Calculated properties

low-density non-crystalline InGaZnO4 (mass density 4.75 g/cm³), O atom (neighbours Zn at 1.89 Å (which has 4 O), In at 2.06 Å (5 O), In at 2.11 Å (5 O); H at 2.29 Å; 2.29 Å from the defect) at interstitial H (charge 0; as H on metal; nearest metals In at 2.3 Å, In at 2.5 Å, In at 2.6 Å, Ga at 2.7 Å and In at 2.8 Å); r2SCAN (remark: a learned potential made the glass; the structure isn't a minimum in HSE06; this form is never the stable one in HSE06); Ns↑ − Ns↓ in the atom's PAW sphere 0.006 electrons; p-electron spin moment of the atom within its PAW sphere 0.077 electrons